Computed values

| Crystal | Space group | System | Method | Computed energy gap [eV] | experiment |
|---|---|---|---|---|---|
| Zn2HgTe3 | P1 | +2.4% strain along [001], no Poisson relaxation | r2SCANh | 0.9 | - |
| Ni5Al7 | Amm2 | - | HSE12 | 0.0 | - |
| Pb7STe6 | C2/m | - | sX-LDA | 0.8 | - |
| Ag2SiS3 | Cmc21 | - | mBJ | 2.3 | - |
| Fe2WCSn | P4/mmm | biaxial ε_∥ = +1%, (001) plane | DFT-LDA | 0.0 | - |
| SrGe2I6 | C2/m | -2% biaxial strain in the (001) plane | B3LYP | 3.4 | - |
| CsKCa2P2 | P4mm | - | LDA+SOC | 1.5 | - |
| MnCO3 | P2/c | 120-degree spiral spin configuration | DFT (PBEsol) | 1.8 | - |
| SiGe | P-6m2 | - | HSE06 hybrid DFT | 1.1 | Si0.5Ge0.5 (alloy, amorphous): optical gap = 1.43 eV (film, hydrogenated a-Si,Ge:H, about 50 at.% Ge, magnetron sputtered, Tauc plot) |
| CBr3F3Ge | C2/m | same cell size and shape as CCl3F3Ge | vdW-DF-cx | 3.3 | - |
| CdSe | P42/mnm | biaxial ε_∥ = +1.5%, (100) plane | DFT (PBEsol) | 0.6 | unstrained CdSe (phase not stated): band gap = 1.74 eV (bulk, direct) |
| V6CrRu | Cmmm | at 5 GPa | BEEF-vdW | 0.0 | - |
| Co6Sn5Al | Cmmm | NM calculation | DFT-LDA | 0.0 | - |
| SiF4 | I-43m | - | vdW-DF3-opt2 | 7.5 | - |
| Rb2K2CdBi2 | R-3m | +2% biaxial strain in the (10-10) plane | B3PW91 | 1.2 | - |
| Sc3Sn | Pm-3m | - | HSE06 hybrid DFT | 0.0 | - |